Simulation summary

B3LYP-D4/C-PCM with 12 explicit outer waters run on [Cu(C9H6NO)(H2O)] in aqueous solution, T-shaped, singlet, ligand bound by 1 phenolic O and 1 ring N; ligand, in any protonation state: 8-hydroxyquinolinate finished: mean length of the bonds between Cu and the ligand's endocyclic N = 1.936 Å, average copper–phenolic O bond length = 2.288 Å, mean Cu–O(aqua) distance = 1.940 Å, no. of H-bonds donated to outer H₂O = 2, no. of H-bonds accepted from outer H₂O = 4